First-principles data

## AlIn2N3 in #186, neutral Al-site vacancy (VAl), 48-atom supercell, referenced to the pure elements
PET-OMat-S (machine-learned potential) results
formation enthalpy: 7.37 eV

## Bi3SbSeTe5 in R3m, As substituting for Se, 1 in 4
rVV10 results
calculated HOMO-LUMO gap: 0.000 eV